Relaxed structures from a DFT study of an Al vacancy near the interface of pseudomorphic Al0.25Ga0.75N on GaN(0001)

They can include metastable forms and reference structures, such as a clean host or a free molecule. Learned potentials proposed many of the starting structures, and made any amorphous part.

A periodic cell (Al19Ga140N160, charge +1), relaxed in r2SCAN:
319
Lattice="12.7344 0 0 0 11.0283 0 0 0 25.7721" pbc="T T T"
N 6.349 7.363 0.642
N 3.167 1.85 0.667
N 9.532 1.85 0.654
N 12.715 1.849 0.71
N 6.352 1.854 0.703
N 1.573 4.603 0.711
N 4.763 4.61 0.692
N 7.941 4.613 0.681
N 11.126 4.603 0.698
N 3.167 7.362 0.703
N 9.524 7.359 0.682
N 12.711 7.361 0.661
N 1.572 10.119 0.716
N 4.759 10.118 0.702
N 7.939 10.115 0.689
N 11.118 10.116 0.703
Ga 1.579 0.934 1.343
Ga 4.756 0.933 1.337
Ga 7.948 0.93 1.329
Ga 11.117 0.931 1.335
Ga 3.171 3.683 1.336
Ga 6.354 3.691 1.339
Ga 9.531 3.682 1.327
Ga 12.715 3.685 1.349
Ga 1.567 6.446 1.336
Ga 4.764 6.447 1.334
Ga 7.933 6.447 1.331
Ga 11.123 6.444 1.329
Ga 3.167 9.2 1.347
Ga 6.35 9.193 1.333
Ga 9.528 9.195 1.338
Ga 12.712 9.193 1.339
N 1.583 0.927 3.296
N 4.764 0.926 3.29
N 7.95 0.924 3.285
N 11.129 0.925 3.29
N 3.176 3.681 3.291
N 6.358 3.683 3.29
N 9.538 3.68 3.283
N 12.723 3.682 3.299
N 1.579 6.441 3.29
N 4.768 6.441 3.288
N 7.945 6.44 3.284
N 11.13 6.44 3.285
N 3.174 9.196 3.297
N 6.356 9.192 3.287
N 9.538 9.193 3.29
N 12.722 9.194 3.292
Ga 3.176 1.844 3.937
Ga 6.359 1.843 3.929
Ga 9.539 1.843 3.932
Ga 12.723 1.842 3.934
Ga 1.583 4.601 3.932
Ga 4.767 4.602 3.932
Ga 7.95 4.601 3.93
Ga 11.13 4.601 3.929
Ga 3.174 7.357 3.932
Ga 6.357 7.358 3.936
Ga 9.539 7.356 3.93
Ga 12.723 7.356 3.934
Ga 1.581 10.115 3.933
Ga 4.767 10.115 3.933
Ga 7.948 10.114 3.93
Ga 11.131 10.114 3.93
N 3.182 1.84 5.892
N 6.365 1.84 5.886
N 9.547 1.839 5.888
N 12.731 1.839 5.889
N 1.591 4.597 5.888
N 4.774 4.597 5.888
N 7.956 4.597 5.887
N 11.139 4.596 5.886
N 3.182 7.353 5.888
N 6.365 7.354 5.89
N 9.547 7.353 5.886
N 12.731 7.353 5.889
N 1.589 10.11 5.89
N 4.773 10.111 5.889
N 7.955 10.111 5.886
N 11.139 10.11 5.887
Ga 1.59 0.92 6.528
Ga 4.774 0.92 6.529
Ga 7.955 0.919 6.527
Ga 11.139 0.919 6.526
Ga 3.183 3.678 6.528
Ga 6.365 3.677 6.528
Ga 9.548 3.677 6.526
Ga 12.732 3.678 6.526
Ga 1.591 6.434 6.527
Ga 4.773 6.434 6.529
Ga 7.957 6.434 6.528
Ga 11.14 6.434 6.526
Ga 3.182 9.191 6.529
Ga 6.365 9.192 6.528
Ga 9.547 9.191 6.526
Ga 12.732 9.191 6.527
N 1.598 0.916 8.486
N 4.781 0.915 8.488
N 7.961 0.914 8.486
N 11.146 0.915 8.483
N 0.006 3.674 8.486
N 3.191 3.674 8.487
N 6.371 3.672 8.489
N 9.555 3.672 8.484
N 1.6 6.431 8.486
N 4.781 6.43 8.486
N 7.964 6.429 8.486
N 11.148 6.43 8.484
N 0.005 9.188 8.485
N 3.19 9.187 8.489
N 6.371 9.187 8.486
N 9.553 9.187 8.486
Ga 0.005 1.833 9.118
Ga 3.191 1.835 9.122
Ga 6.372 1.833 9.126
Ga 9.555 1.833 9.118
Ga 1.601 4.593 9.122
Ga 4.781 4.594 9.126
Ga 7.965 4.591 9.121
Ga 11.147 4.592 9.118
Ga 0.007 7.348 9.118
Ga 3.192 7.348 9.126
Ga 6.373 7.349 9.121
Ga 9.557 7.348 9.12
Ga 1.597 10.106 9.123
Ga 4.782 10.106 9.127
Ga 7.961 10.105 9.124
Ga 11.148 10.105 9.12
N 0.012 1.827 11.078
N 3.199 1.833 11.082
N 6.377 1.829 11.09
N 9.559 1.826 11.076
N 1.611 4.59 11.083
N 4.788 4.594 11.089
N 7.973 4.587 11.083
N 11.153 4.587 11.079
N 0.017 7.344 11.076
N 3.203 7.344 11.089
N 6.382 7.344 11.08
N 9.565 7.342 11.082
N 1.605 10.103 11.085
N 4.792 10.101 11.091
N 7.964 10.1 11.087
N 11.154 10.1 11.081
Ga 1.607 0.914 11.716
Ga 4.786 0.91 11.726
Ga 7.97 0.908 11.721
Ga 11.153 0.91 11.712
Ga 0.016 3.668 11.7
Ga 3.201 3.669 11.723
Ga 6.379 3.67 11.714
Ga 9.564 3.663 11.713
Ga 1.61 6.428 11.72
Ga 4.795 6.43 11.729
Ga 7.973 6.424 11.714
Ga 11.16 6.426 11.712
Ga 0.012 9.181 11.714
Ga 3.198 9.183 11.716
Ga 6.378 9.175 11.729
Ga 9.56 9.182 11.71
N 1.643 0.932 13.682
N 4.762 0.919 13.697
N 8 0.915 13.691
N 11.128 0.922 13.677
N 3.213 3.636 13.694
N 9.571 3.621 13.678
N 0.026 3.665 13.651
N 6.383 3.669 13.673
N 1.594 6.445 13.688
N 4.841 6.449 13.704
N 7.956 6.433 13.679
N 11.2 6.439 13.677
N 0.016 9.146 13.678
N 6.382 9.127 13.704
N 3.204 9.18 13.675
N 9.558 9.176 13.668
Ga 0.016 1.827 14.287
Al 3.204 1.831 14.288
Ga 6.383 1.828 14.3
Al 9.565 1.816 14.276
Ga 1.614 4.586 14.293
Ga 4.798 4.599 14.314
Ga 7.987 4.583 14.29
Ga 11.167 4.579 14.28
Al 0.028 7.343 14.274
Ga 3.216 7.343 14.313
Al 6.414 7.326 14.307
Ga 9.575 7.332 14.287
Ga 1.607 10.104 14.291
Ga 4.798 10.091 14.315
Ga 7.963 10.088 14.311
Ga 11.156 10.095 14.289
N 3.209 1.839 16.189
N 9.558 1.799 16.173
N 0.011 1.859 16.247
N 11.204 4.554 16.237
N 0.043 7.343 16.171
N 6.467 7.298 16.234
N 1.635 10.09 16.25
N 6.383 1.87 16.264
N 1.59 4.571 16.255
N 4.84 4.609 16.296
N 7.97 4.551 16.253
N 3.241 7.381 16.292
N 9.594 7.359 16.251
N 4.779 10.062 16.295
N 7.973 10.051 16.292
N 11.115 10.068 16.251
Ga 11.15 0.898 16.847
Ga 9.592 3.628 16.834
Al 0.029 3.661 16.84
Al 6.397 3.676 16.847
Ga 11.201 6.41 16.833
Ga 0.012 9.174 16.846
Al 9.557 9.16 16.841
Ga 1.613 0.923 16.851
Ga 4.79 0.913 16.86
Ga 7.969 0.893 16.856
Ga 3.216 3.679 16.86
Ga 1.624 6.429 16.855
Ga 8.056 6.375 16.947
Ga 4.863 6.473 16.905
Ga 6.373 9.1 16.904
Al 3.187 9.194 16.862
N 0.035 3.666 18.732
N 6.421 3.728 18.738
N 9.505 9.108 18.732
N 3.131 9.231 18.748
N 4.758 0.94 18.818
N 7.963 0.86 18.817
N 11.103 0.902 18.805
N 1.635 0.968 18.808
N 9.589 3.584 18.787
N 3.252 3.703 18.821
N 11.221 6.419 18.786
N 1.596 6.463 18.814
N 12.72 9.148 18.803
N 4.944 6.688 18.953
N 6.225 8.931 18.951
Ga 8.048 4.66 19.327
Ga 9.524 7.234 19.324
Al 9.541 1.792 19.405
Ga 12.727 1.839 19.41
Al 3.198 1.873 19.412
Ga 6.383 1.857 19.416
Ga 1.608 4.602 19.418
Ga 11.178 4.562 19.394
Ga 4.865 4.656 19.44
Al 0.01 7.351 19.408
Ga 7.938 10.007 19.436
Ga 1.555 10.141 19.419
Ga 11.109 10.067 19.407
Ga 3.159 7.437 19.454
N 6.189 7.46 19.48
Ga 4.691 10.115 19.453
N 6.233 7.432 21.038
N 9.525 1.841 21.288
N 3.163 1.868 21.296
N 7.91 4.612 21.293
N 11.161 4.578 21.348
N 9.502 7.384 21.29
N 12.699 7.363 21.292
N 6.352 1.899 21.362
N 12.709 1.884 21.363
N 1.542 4.591 21.369
N 4.798 4.611 21.37
N 3.12 7.43 21.389
N 1.581 10.116 21.372
N 4.679 10.134 21.388
N 7.953 10.088 21.366
N 11.072 10.089 21.357
Ga 9.534 3.682 21.945
Ga 11.113 6.437 21.947
Ga 4.709 6.47 21.93
Ga 7.897 6.465 21.861
Ga 6.302 9.232 21.929
Al 9.519 9.183 21.948
Ga 1.575 0.946 21.978
Ga 7.944 0.934 21.969
Ga 11.113 0.926 21.968
Ga 4.742 0.966 21.984
Ga 3.164 3.691 21.976
Al 6.361 3.702 21.951
Al 12.716 3.683 21.971
Ga 1.537 6.448 21.985
Al 3.128 9.226 22
Ga 12.699 9.193 21.975
N 6.352 3.693 23.839
N 7.869 6.483 23.834
N 9.524 9.193 23.837
N 7.97 0.946 23.916
N 11.084 0.948 23.919
N 1.607 0.957 23.929
N 4.722 0.96 23.929
N 3.167 3.655 23.924
N 9.522 3.652 23.899
N 12.713 3.688 23.86
N 1.527 6.465 23.931
N 4.79 6.481 23.88
N 11.142 6.465 23.901
N 3.15 9.211 23.878
N 6.333 9.153 23.878
N 12.706 9.162 23.925
Al 3.163 1.856 24.547
Ga 6.351 1.861 24.528
Al 9.527 1.851 24.53
Ga 12.71 1.854 24.534
Ga 1.565 4.604 24.536
Ga 4.766 4.613 24.514
Ga 7.931 4.619 24.5
Ga 11.122 4.604 24.52
Ga 3.155 7.373 24.528
Al 6.337 7.369 24.52
Ga 9.512 7.363 24.501
Al 12.701 7.364 24.538
Ga 1.562 10.126 24.543
Ga 4.745 10.124 24.527
Ga 7.937 10.111 24.511
Ga 11.109 10.115 24.527

A periodic cell (Al19Ga140N160, charge +1), relaxed in r2SCAN:
319
Lattice="12.7344 0 0 0 11.0283 0 0 0 25.7721" pbc="T T T"
N 6.366 7.332 0.642
N -0.001 1.821 0.71
N 3.186 1.816 0.661
N 6.366 1.817 0.704
N 9.546 1.816 0.661
N 1.59 4.576 0.71
N 4.776 4.578 0.701
N 7.956 4.578 0.701
N 11.143 4.576 0.71
N -0.001 7.334 0.66
N 3.188 7.334 0.69
N 9.544 7.334 0.691
N 1.595 10.088 0.702
N 4.78 10.083 0.683
N 7.952 10.083 0.683
N 11.137 10.088 0.702
Ga 1.597 0.903 1.337
Ga 4.771 0.897 1.332
Ga 7.962 0.897 1.332
Ga 11.135 0.903 1.337
Ga 3.184 3.651 1.336
Ga 6.366 3.657 1.344
Ga 9.549 3.651 1.336
Ga 1.588 6.42 1.333
Ga 4.78 6.419 1.333
Ga 7.952 6.419 1.333
Ga 11.144 6.42 1.333
Ga -0.001 9.167 1.335
Ga 3.187 9.171 1.339
Ga 6.366 9.161 1.332
Ga 9.545 9.171 1.339
Ga -0.001 3.659 1.353
N 1.593 0.909 3.291
N 4.773 0.906 3.287
N 7.959 0.906 3.287
N 11.139 0.909 3.291
N 3.184 3.663 3.29
N 6.366 3.664 3.294
N 9.548 3.663 3.29
N 12.733 3.666 3.301
N 1.59 6.425 3.288
N 4.777 6.424 3.287
N 7.955 6.424 3.287
N 11.142 6.425 3.288
N -0.001 9.178 3.289
N 3.184 9.179 3.29
N 6.366 9.176 3.285
N 9.547 9.179 3.29
Ga -0.001 1.827 3.933
Ga 3.184 1.827 3.935
Ga 6.366 1.825 3.929
Ga 9.549 1.827 3.935
Ga 1.593 4.587 3.932
Ga 4.774 4.585 3.931
Ga 7.958 4.585 3.931
Ga 11.14 4.587 3.932
Ga -0.001 7.343 3.934
Ga 3.183 7.342 3.931
Ga 6.366 7.342 3.935
Ga 9.549 7.342 3.931
Ga 1.591 10.099 3.93
Ga 4.775 10.098 3.931
Ga 7.957 10.098 3.931
Ga 11.141 10.099 3.93
N -0.001 1.836 5.89
N 3.183 1.836 5.89
N 6.366 1.836 5.886
N 9.549 1.836 5.89
N 1.592 4.594 5.889
N 4.774 4.594 5.887
N 7.958 4.594 5.887
N 11.141 4.594 5.889
N -0.001 7.35 5.889
N 3.183 7.35 5.887
N 6.366 7.35 5.889
N 9.549 7.35 5.887
N 1.591 10.106 5.887
N 4.775 10.107 5.887
N 7.957 10.107 5.887
N 11.141 10.106 5.887
Ga 1.591 0.917 6.527
Ga 4.775 0.918 6.527
Ga 7.957 0.918 6.527
Ga 11.141 0.917 6.527
Ga -0.001 3.676 6.527
Ga 3.183 3.676 6.527
Ga 6.366 3.675 6.527
Ga 9.549 3.676 6.527
Ga 1.591 6.432 6.528
Ga 4.774 6.432 6.527
Ga 7.958 6.432 6.527
Ga 11.141 6.432 6.528
Ga -0.001 9.189 6.527
Ga 3.182 9.188 6.527
Ga 6.366 9.189 6.528
Ga 9.55 9.188 6.527
N 1.591 0.925 8.485
N 4.775 0.926 8.485
N 7.957 0.926 8.485
N 11.141 0.925 8.485
N 3.183 3.685 8.485
N 6.366 3.685 8.487
N 9.549 3.685 8.485
N 12.733 3.684 8.488
N 1.591 6.441 8.486
N 4.774 6.441 8.485
N 7.958 6.441 8.485
N 11.14 6.441 8.486
N -0.001 9.196 8.486
N 3.182 9.196 8.487
N 6.366 9.197 8.485
N 9.549 9.196 8.487
Ga -0.001 1.844 9.12
Ga 3.182 1.847 9.118
Ga 6.366 1.846 9.121
Ga 9.55 1.847 9.118
Ga 1.592 4.604 9.123
Ga 4.774 4.605 9.124
Ga 7.958 4.605 9.124
Ga 11.14 4.604 9.123
Ga -0.001 7.359 9.123
Ga 3.183 7.358 9.125
Ga 6.366 7.36 9.12
Ga 9.549 7.358 9.125
Ga 1.59 10.116 9.123
Ga 4.774 10.117 9.121
Ga 7.958 10.117 9.121
Ga 11.142 10.116 9.123
N -0.001 1.85 11.08
N 3.182 1.857 11.076
N 6.366 1.855 11.083
N 9.55 1.857 11.076
N 1.594 4.613 11.085
N 4.774 4.617 11.086
N 7.959 4.617 11.086
N 11.138 4.613 11.085
N -0.001 7.365 11.082
N 3.185 7.363 11.088
N 6.366 7.369 11.079
N 9.547 7.363 11.088
N 1.59 10.123 11.085
N 4.775 10.126 11.082
N 7.957 10.126 11.082
N 11.142 10.123 11.085
Ga 1.592 0.935 11.714
Ga 4.772 0.937 11.712
Ga 7.96 0.938 11.712
Ga 11.139 0.935 11.714
Ga 3.185 3.694 11.719
Ga 6.366 3.697 11.711
Ga 9.547 3.694 11.719
Ga 12.733 3.692 11.705
Ga 1.591 6.451 11.724
Ga 4.78 6.454 11.727
Ga 7.952 6.453 11.727
Ga 11.141 6.451 11.724
Ga -0.001 9.203 11.72
Ga 3.183 9.203 11.712
Ga 6.366 9.207 11.713
Ga 9.548 9.203 11.712
N 1.623 0.957 13.68
N 4.742 0.962 13.677
N 7.99 0.963 13.677
N 11.109 0.957 13.68
N 3.19 3.672 13.688
N 6.366 3.709 13.669
N 9.542 3.672 13.688
N 12.733 3.698 13.658
N 1.566 6.476 13.695
N 4.818 6.484 13.702
N 7.914 6.483 13.702
N 11.166 6.476 13.695
N 3.187 9.205 13.67
N 6.366 9.187 13.678
N 9.545 9.205 13.67
N 12.733 9.173 13.687
Ga -0.001 1.858 14.289
Al 3.182 1.866 14.275
Ga 6.366 1.865 14.281
Al 9.55 1.866 14.275
Ga 1.59 4.616 14.296
Ga 4.778 4.63 14.31
Ga 7.954 4.63 14.31
Ga 11.141 4.616 14.296
Al -0.001 7.372 14.29
Ga 3.193 7.368 14.313
Al 6.366 7.406 14.305
Ga 9.539 7.368 14.313
Ga 1.593 10.129 14.292
Ga 4.779 10.137 14.288
Ga 7.953 10.137 14.288
Ga 11.139 10.129 14.292
N -0.001 1.893 16.249
N 3.179 1.877 16.171
N 6.366 1.909 16.236
N 9.554 1.878 16.171
N -0.001 7.366 16.192
N 6.366 7.464 16.233
N 1.56 4.6 16.257
N 4.816 4.634 16.288
N 7.916 4.634 16.288
N 11.172 4.601 16.257
N 3.217 7.396 16.295
N 9.515 7.396 16.295
N 1.628 10.106 16.256
N 4.743 10.136 16.252
N 7.99 10.136 16.252
N 11.104 10.105 16.256
Ga 1.598 0.944 16.843
Ga 11.133 0.944 16.843
Ga 4.763 0.971 16.835
Ga 7.969 0.971 16.835
Al 12.733 3.695 16.849
Al 3.195 9.212 16.843
Al 9.537 9.212 16.843
Ga 3.185 3.704 16.855
Al 6.366 3.696 16.854
Ga 9.547 3.704 16.855
Ga 1.597 6.454 16.861
Ga 4.847 6.491 16.904
Ga 7.885 6.491 16.904
Ga 11.135 6.455 16.861
Ga 12.733 9.202 16.851
Ga 6.366 9.299 16.952
N 6.366 3.642 18.739
N 12.733 3.693 18.744
N 3.25 9.196 18.733
N 9.482 9.195 18.733
N 1.627 0.945 18.8
N 11.104 0.945 18.8
N 4.735 0.972 18.788
N 7.997 0.972 18.788
N 3.197 3.665 18.815
N 9.535 3.666 18.815
N 1.613 6.473 18.823
N 11.119 6.474 18.823
N 12.733 9.159 18.808
N 5.066 6.457 18.95
N 7.665 6.457 18.951
Ga 4.871 10.13 19.327
Ga 7.86 10.13 19.326
Al 3.179 1.846 19.408
Ga 6.366 1.83 19.405
Al 9.552 1.846 19.408
Ga 12.733 1.848 19.409
Ga 1.592 4.601 19.421
Ga 11.14 4.601 19.421
Al -0.001 7.359 19.41
Ga 3.258 7.392 19.438
Ga 9.474 7.392 19.438
Ga 1.616 10.111 19.404
Ga 11.115 10.111 19.404
Ga 4.822 4.541 19.451
Ga 7.91 4.54 19.451
N 6.367 7.155 19.484
N 6.366 7.199 21.038
N 3.183 1.804 21.293
N 9.549 1.805 21.293
N -0.001 7.331 21.292
N 4.763 10.045 21.293
N 7.969 10.046 21.293
N 6.366 1.836 21.358
N -0.001 1.856 21.364
N 4.807 4.507 21.386
N 7.925 4.507 21.386
N 1.56 4.555 21.372
N 11.172 4.555 21.372
N 3.197 7.361 21.367
N 9.535 7.361 21.367
N 1.631 10.066 21.354
N 11.101 10.065 21.354
Ga 4.768 6.362 21.928
Ga 7.964 6.362 21.928
Ga 6.366 9.119 21.863
Al 3.193 9.169 21.948
Al 9.539 9.169 21.948
Ga 1.595 0.898 21.97
Ga 4.772 0.884 21.953
Ga 7.96 0.884 21.953
Ga 11.137 0.898 21.97
Ga 3.17 3.625 21.985
Al 6.366 3.619 21.997
Ga 9.562 3.625 21.985
Al 12.733 3.655 21.977
Ga 1.581 6.414 21.972
Ga 11.151 6.414 21.972
Ga 12.733 9.164 21.965
N 6.366 9.089 23.836
N 3.187 9.168 23.837
N 9.545 9.168 23.837
N 1.625 0.915 23.921
N 4.741 0.9 23.906
N 7.991 0.901 23.906
N 11.107 0.915 23.921
N 3.181 3.607 23.931
N 6.366 3.638 23.874
N 9.551 3.607 23.931
N 12.733 3.654 23.864
N 1.558 6.432 23.921
N 4.822 6.425 23.878
N 7.91 6.425 23.878
N 11.174 6.432 23.921
N -0.001 9.129 23.916
Ga -0.001 1.82 24.534
Al 3.185 1.806 24.538
Ga 6.366 1.802 24.53
Al 9.548 1.806 24.538
Ga 1.586 4.57 24.536
Ga 4.779 4.564 24.527
Ga 7.953 4.564 24.527
Ga 11.146 4.57 24.536
Al -0.001 7.332 24.538
Ga 3.189 7.335 24.512
Al 6.366 7.319 24.52
Ga 9.543 7.335 24.512
Ga 1.597 10.084 24.525
Ga 4.779 10.067 24.503
Ga 7.953 10.068 24.503
Ga 11.135 10.084 24.525

A periodic cell (Al19Ga140N160, charge +1), relaxed in r2SCAN:
319
Lattice="12.7344 0 0 0 11.0283 0 0 0 25.7721" pbc="T T T"
N 3.177 1.842 0.665
N 6.36 1.846 0.706
N 9.543 1.844 0.659
N 12.726 1.844 0.708
N 1.583 4.598 0.709
N 4.772 4.6 0.705
N 7.95 4.601 0.709
N 11.135 4.599 0.703
N 3.177 7.357 0.709
N 6.359 7.357 0.651
N 9.54 7.357 0.71
N 12.723 7.355 0.661
N 1.584 10.112 0.712
N 4.768 10.112 0.709
N 7.952 10.111 0.704
N 11.13 10.112 0.706
Ga 1.588 0.927 1.343
Ga 4.763 0.929 1.344
Ga 7.957 0.928 1.341
Ga 11.13 0.926 1.341
Ga 3.175 3.674 1.343
Ga 9.547 3.673 1.344
Ga 1.576 6.439 1.343
Ga 4.772 6.44 1.344
Ga 7.944 6.441 1.346
Ga 11.142 6.437 1.345
Ga 6.359 9.189 1.344
Ga 12.725 9.188 1.342
Ga 6.359 3.679 1.358
Ga 12.726 3.679 1.353
Ga 3.174 9.196 1.357
Ga 9.544 9.197 1.357
N 1.589 0.923 3.293
N 4.77 0.923 3.292
N 7.956 0.922 3.29
N 11.135 0.922 3.291
N 3.18 3.677 3.292
N 6.362 3.679 3.3
N 9.545 3.677 3.292
N 12.729 3.679 3.299
N 1.585 6.437 3.292
N 4.773 6.437 3.291
N 7.951 6.437 3.291
N 11.138 6.437 3.292
N 3.179 9.193 3.3
N 6.362 9.19 3.291
N 9.545 9.192 3.3
N 12.729 9.19 3.292
Ga 3.179 1.841 3.941
Ga 6.363 1.839 3.938
Ga 9.546 1.84 3.94
Ga 12.729 1.84 3.936
Ga 1.588 4.598 3.937
Ga 4.77 4.598 3.939
Ga 7.955 4.598 3.939
Ga 11.138 4.598 3.938
Ga 3.179 7.354 3.938
Ga 6.362 7.355 3.943
Ga 9.546 7.354 3.938
Ga 12.73 7.355 3.941
Ga 1.586 10.113 3.937
Ga 4.772 10.112 3.938
Ga 7.953 10.113 3.938
Ga 11.139 10.113 3.937
N 3.183 1.839 5.89
N 6.366 1.839 5.888
N 9.548 1.839 5.889
N 12.733 1.839 5.887
N 1.591 4.596 5.888
N 4.774 4.597 5.888
N 7.957 4.597 5.888
N 11.14 4.596 5.888
N 3.183 7.353 5.888
N 6.366 7.353 5.891
N 9.549 7.353 5.888
N 12.733 7.353 5.89
N 1.59 10.11 5.888
N 4.775 10.11 5.888
N 7.957 10.11 5.888
N 11.141 10.11 5.888
Ga 1.59 0.92 6.529
Ga 4.774 0.919 6.531
Ga 7.957 0.919 6.531
Ga 11.141 0.92 6.529
Ga -0.001 3.677 6.529
Ga 3.183 3.677 6.53
Ga 6.366 3.677 6.531
Ga 9.549 3.677 6.53
Ga 1.591 6.434 6.53
Ga 4.774 6.434 6.531
Ga 7.958 6.434 6.532
Ga 11.141 6.434 6.53
Ga 3.183 9.191 6.53
Ga 6.365 9.192 6.532
Ga 9.549 9.191 6.53
Ga 12.733 9.191 6.53
N 1.594 0.918 8.481
N 4.777 0.918 8.483
N 7.959 0.917 8.483
N 11.143 0.918 8.481
N 0.002 3.676 8.483
N 3.186 3.676 8.482
N 6.368 3.676 8.486
N 9.552 3.675 8.482
N 1.595 6.433 8.482
N 4.777 6.433 8.483
N 7.96 6.432 8.483
N 11.143 6.433 8.482
N 0.001 9.19 8.482
N 3.186 9.189 8.485
N 6.368 9.189 8.483
N 9.551 9.189 8.485
Ga 0.002 1.836 9.119
Ga 3.186 1.837 9.12
Ga 6.368 1.836 9.123
Ga 9.552 1.837 9.119
Ga 1.596 4.595 9.121
Ga 4.777 4.596 9.125
Ga 7.961 4.595 9.123
Ga 11.143 4.595 9.12
Ga 0.003 7.351 9.118
Ga 3.187 7.35 9.124
Ga 6.369 7.352 9.122
Ga 9.552 7.35 9.122
Ga 1.593 10.109 9.121
Ga 4.779 10.109 9.124
Ga 7.958 10.108 9.124
Ga 11.145 10.109 9.12
N 0.004 1.832 11.075
N 3.189 1.836 11.072
N 6.371 1.834 11.079
N 9.554 1.835 11.072
N 1.601 4.595 11.076
N 4.779 4.597 11.081
N 7.965 4.595 11.079
N 11.145 4.594 11.076
N 0.006 7.35 11.071
N 3.192 7.347 11.079
N 6.373 7.35 11.074
N 9.555 7.347 11.079
N 1.595 10.108 11.076
N 4.784 10.107 11.081
N 7.958 10.106 11.081
N 11.148 10.107 11.076
Ga 1.599 0.918 11.713
Ga 4.779 0.917 11.718
Ga 7.963 0.916 11.716
Ga 11.146 0.917 11.712
Ga 0.007 3.673 11.7
Ga 3.19 3.673 11.716
Ga 6.371 3.674 11.707
Ga 9.555 3.671 11.712
Ga 1.598 6.432 11.715
Ga 4.785 6.434 11.725
Ga 7.96 6.432 11.717
Ga 11.15 6.432 11.712
Ga 0.005 9.187 11.712
Ga 3.189 9.188 11.706
Ga 6.37 9.182 11.725
Ga 9.554 9.188 11.705
N 0.01 3.672 13.648
N 1.63 0.934 13.673
N 4.752 0.932 13.679
N 7.993 0.931 13.678
N 11.118 0.931 13.673
N 3.194 3.639 13.677
N 9.558 3.635 13.676
N 6.375 3.675 13.659
N 1.573 6.449 13.675
N 7.936 6.447 13.682
N 11.182 6.447 13.675
N 4.823 6.453 13.69
N 6.373 9.141 13.69
N 0.006 9.152 13.673
N 3.191 9.187 13.653
N 9.554 9.184 13.656
Ga 0.007 1.833 14.284
Al 3.191 1.836 14.276
Ga 6.373 1.835 14.292
Al 9.556 1.83 14.272
Ga 1.602 4.593 14.287
Ga 4.783 4.597 14.299
Ga 7.969 4.592 14.284
Ga 11.154 4.589 14.28
Al 0.012 7.35 14.271
Al 6.384 7.343 14.308
Ga 9.559 7.345 14.283
Ga 3.196 7.351 14.298
Ga 1.599 10.106 14.286
Ga 4.782 10.103 14.299
Ga 7.96 10.103 14.297
Ga 11.147 10.104 14.286
N 3.19 1.836 16.171
N 9.558 1.827 16.167
N 0.004 1.867 16.244
N 1.572 4.576 16.247
N 11.189 4.569 16.238
N 6.411 7.329 16.23
N 0.015 7.35 16.166
N 1.625 10.089 16.245
N 11.111 10.081 16.248
N 6.375 1.875 16.254
N 4.818 4.581 16.255
N 7.949 4.569 16.255
N 3.202 7.39 16.254
N 9.568 7.376 16.253
N 4.752 10.084 16.254
N 7.992 10.083 16.252
Ga 1.604 0.92 16.841
Ga 4.775 0.919 16.848
Ga 7.969 0.914 16.844
Ga 11.142 0.912 16.84
Al 0.015 3.669 16.835
Ga 3.195 3.67 16.846
Al 6.373 3.68 16.841
Ga 9.575 3.652 16.833
Ga 1.602 6.437 16.846
Ga 11.175 6.425 16.833
Ga 0.005 9.18 16.839
Al 3.188 9.191 16.845
Al 9.547 9.183 16.838
Ga 4.806 6.444 16.902
Ga 7.996 6.413 16.886
Ga 6.371 9.164 16.9
N 0.009 3.666 18.731
N 6.4 3.725 18.74
N 9.52 9.14 18.738
N 3.167 9.205 18.743
N 1.619 0.936 18.804
N 11.103 0.919 18.804
N 4.739 0.976 18.809
N 8.004 0.953 18.805
N 3.178 3.633 18.807
N 9.576 3.632 18.795
N 4.691 6.404 18.816
N 11.182 6.44 18.794
N 1.534 6.458 18.806
N 12.722 9.152 18.801
N 6.349 9.288 18.811
Ga 8.009 4.681 19.32
Ga 9.488 7.265 19.318
Al 3.172 1.845 19.397
Al 9.555 1.837 19.394
Ga 12.73 1.835 19.398
Ga 6.38 1.865 19.391
Ga 1.59 4.599 19.393
Ga 4.779 4.601 19.391
Ga 11.168 4.585 19.387
Ga 3.168 7.373 19.392
Al 12.722 7.358 19.394
Ga 1.582 10.111 19.401
Ga 4.754 10.126 19.391
Ga 7.952 10.107 19.389
Ga 11.118 10.081 19.396
N 6.395 7.329 19.89
N 6.246 7.413 21.077
N 3.164 1.843 21.294
N 9.548 1.842 21.288
N 7.918 4.6 21.314
N 9.518 7.387 21.312
N 12.714 7.365 21.289
N 6.363 1.891 21.36
N 12.722 1.877 21.362
N 1.548 4.584 21.363
N 4.796 4.574 21.366
N 11.171 4.581 21.355
N 3.149 7.409 21.369
N 1.606 10.096 21.366
N 4.711 10.113 21.369
N 7.985 10.103 21.364
N 11.09 10.087 21.359
Ga 1.58 0.925 21.971
Ga 11.132 0.919 21.965
Ga 4.749 0.963 21.967
Ga 7.967 0.954 21.966
Ga 3.152 3.657 21.97
Al 6.361 3.686 21.956
Ga 9.565 3.658 21.951
Al 12.727 3.675 21.965
Ga 8.125 6.335 22.035
Ga 1.542 6.438 21.969
Ga 4.595 6.355 22.006
Ga 11.156 6.436 21.951
Al 3.156 9.207 21.98
Al 9.538 9.193 21.956
Ga 12.719 9.194 21.969
Ga 6.345 9.386 22.006
N 6.364 3.685 23.849
N 9.539 9.188 23.849
N 1.617 0.946 23.926
N 4.733 0.948 23.922
N 7.985 0.943 23.92
N 11.097 0.943 23.92
N 3.175 3.643 23.924
N 9.536 3.645 23.908
N 12.723 3.682 23.858
N 1.543 6.458 23.923
N 4.801 6.463 23.906
N 7.906 6.462 23.915
N 11.159 6.461 23.909
N 3.17 9.199 23.867
N 6.354 9.151 23.905
N 12.722 9.155 23.924
Al 3.171 1.844 24.544
Ga 6.359 1.847 24.532
Al 9.545 1.843 24.538
Ga 12.724 1.848 24.533
Ga 1.575 4.596 24.535
Ga 4.773 4.584 24.537
Ga 7.943 4.577 24.547
Ga 11.138 4.597 24.528
Ga 3.156 7.373 24.543
Al 6.349 7.361 24.538
Ga 9.557 7.375 24.548
Al 12.721 7.359 24.54
Ga 1.577 10.117 24.538
Ga 4.744 10.121 24.543
Ga 7.968 10.115 24.537
Ga 11.13 10.114 24.53
